First-principles data

Q: What does r²SCAN on HSE06 geometries give for Al_Hf-N_O in orthorhombic HfO2 (#29) (+1 charge state, spin-1/2, at the O site with 3 Hf neighbors at an average distance of 2.10 Å, near-C1 symmetry) (remark: the electron may be partly the host's own)?
A: The spin population summed over all Al atoms is -0.01 electrons, the spin population summed over all Hf atoms is 0.01 electrons, the spin population summed over all N atoms is 0.80 electrons and the spin population summed over all O atoms is 0.20 electrons.

Task: estimate the PBEsol on HSE06 geometries result for Al_Zr-Al_Zr in HfZrO4 (#7) (polar orthorhombic polymorph, (001) planes occupied alternately by hafnium and zirconium, defect with net charge -1, electron spin 1/2 and symmetry close to C1) (remark: this charge is never the stable one).
Answer: spin population summed over all Al atoms -0.01 electrons, spin population summed over all Hf atoms -0.01 electrons, spin population summed over all O atoms 1.01 electrons and spin population summed over all Zr atoms 0.00 electrons